DFT results

According to PET-OMat-S (machine-learned potential), Ba₈PbGeP₂ in P4/mmm (1:1 superlattice) has a bulk elastic modulus of 22 GPa.
Experiment gives BaO (Fm-3m) a bulk modulus of 68.5 GPa. According to HSE06 hybrid DFT, B8 BaO has a bulk elastic modulus of 74 GPa.
At the DFT (PBEsol) level, the Hf-Cr-Cd compound Hf₂CrCd in P4/mmm shows a bulk elastic modulus of 123 GPa.
According to PET-OMat-S (machine-learned potential), the V-Mo-Ni compound VMoNi₄ in Pmmn (2:2 superlattice) has a bulk elastic modulus of 212 GPa.
At the SevenNet-0 (machine-learned potential) level, Sc4AuCuAgCd in R3m (1 + 1 superlattice) shows a bulk elastic modulus of 81 GPa.
In experiments on Ag (fcc, Fm-3m), the bulk modulus is 100 GPa. According to DFT (PBEsol), 2H-Ag has a bulk elastic modulus of 118 GPa.
According to PET-OMAD-S (machine-learned potential), LaAlTeSe in P1 (2:2 superlattice) has a bulk elastic modulus of 52 GPa.
According to PET-OMat-S (machine-learned potential), ScNbCN in P-6m2 (2 + 2 superlattice) has a bulk elastic modulus of 228 GPa.
According to DFT (PBEsol), the cesium barium antimonide CsBaSb in P4/nmm has a bulk elastic modulus of 13 GPa.
At the PET-OMat-S (machine-learned potential) level, InGa₃PNAs₂ in Pm (2:2 superlattice) shows a bulk elastic modulus of 70 GPa.
At the HSE06 hybrid DFT level, Pd4TeS in P-6m2 (1 + 1 superlattice) shows a bulk elastic modulus of 129 GPa.
At the PET-MAD-S 1.6 (machine-learned potential) level, ordered Hf₀.₅Zr₀.₅RuN₂ in P2/m shows a bulk elastic modulus of 283 GPa.
At the PET-OMat-S (machine-learned potential) level, the Sr-Ni-Cu-Au compound SrNiCuAu in Pm (1:1 superlattice) shows a bulk elastic modulus of 59 GPa.
According to PET-OMat-S (machine-learned potential), the Mo-Co-Ni compound MoCo₃Ni₄ in I4/mmm has a bulk elastic modulus of 211 GPa.
At the SevenNet-0 (machine-learned potential) level, Ag₂SnAsP in P2/m (1:1 superlattice) shows a bulk elastic modulus of 55 GPa.
According to PET-OMat-S (machine-learned potential), the titanium niobium platinum silicide TiNbPt₂Si₂ in Pmc2₁ (1:1 superlattice) has a bulk elastic modulus of 202 GPa.
At the AM05 level, ordered Ba₀.₅Sr₀.₅AuAs in P3̄m1 (1:1 superlattice) shows a bulk elastic modulus of 60 GPa.
At the PET-OMat-S+D3(BJ) (machine-learned potential) level, BiSeCl in P6₃mc shows a bulk elastic modulus of 26 GPa.
According to MACE-MPA-0 (machine-learned potential), V6MoFe in Pm-3 has a bulk elastic modulus of 154 GPa.
At the DFT (PBEsol) level, RbKCu2C4 in P-4m2 (1 + 1 superlattice) (remark: doubtful: it relaxed to a cell whose proportions differ from the given one's by over 8%) shows a bulk elastic modulus of 37 GPa.
According to DFT (PBEsol), V6PdPt in P-4m2 (2 + 2 superlattice) has a bulk elastic modulus of 228 GPa.
According to PET-OMat-S+D3(BJ) (machine-learned potential), ordered RbAlAs₀.₅P₀.₅ in P2/c (2:2 superlattice) has a bulk elastic modulus of 31 GPa.
According to MACE-MPA-0 (machine-learned potential), Co2ZrSiGe in Cmme (2 + 2 superlattice) has a bulk elastic modulus of 188 GPa.
When AlN (P63mc) is measured, the bulk modulus is 208 GPa (wurtzite). At the vdW-DF-cx level, wurtzite AlN in P6₃mc shows a bulk elastic modulus of 198 GPa.